Within DFT (r2SCAN), tetragonal Mn2NiAuSb2 (#122) is found to have a formation energy from the elements of -0.3 eV per atom.
tetragonal Rb3AuO2 (#136) was studied in hybrid DFT (HSE06), where its calculated energy gap equals 3.4 eV.
tetragonal NaZnSb (#129) was studied in hybrid DFT (HSE06), where its formation energy from the elements equals -0.4 eV per atom.
Within DFT-PBE, monoclinic CsCr5Te6Se2 (#12) is found to have a maximum on-site magnetic moment of 2.90 Bohr magnetons, a saturation magnetisation μ_0M_s of 0.09 T and an energy gain of the FM state over the most stable alternative spin configuration of -8 meV per magnetic atom.
Within DFT (r2SCAN), tetragonal CuNiS2 (#131) is found to have a V/N of 16 A^3/atom.
Within hybrid DFT (HSE06), monoclinic LuS2 (#14) is found to have a calculated minimum vertical gap between the valence and conduction bands of 2.24 eV.
Within DFT-PBE, A15 W3Si (#223) is found to have an incompressibility of 278 GPa.
Within r²SCAN+U, TlFeO2 (R32) is found to have a ρ_calc of 7.52 g/cm^3 and an E_hull (compound itself excluded from the hull) of -20 meV/atom.
hexagonal Hf3V3Ga2B (#189) was studied in DFT (r2SCAN), where its V/N equals 16 A^3/atom.
cubic LiMg2Tl (#225) was studied in DFT-PBE, where its ρ_calc equals 5.03 g/cm^3, its E_hull (compound itself excluded from the hull) equals 17 meV/atom, its cohesive energy per atom equals 1.76 eV per atom and its total density of states (TDOS) at EF equals 0.307 per eV per atom.
monoclinic CdMnWI7 (#5) was studied in r²SCAN+U+rVV10, where its V/N equals 37 A^3/atom.
Zn3VSiN5 (P21) was studied in DFT (r2SCAN), where its formation energy from the elements equals -0.7 eV per atom.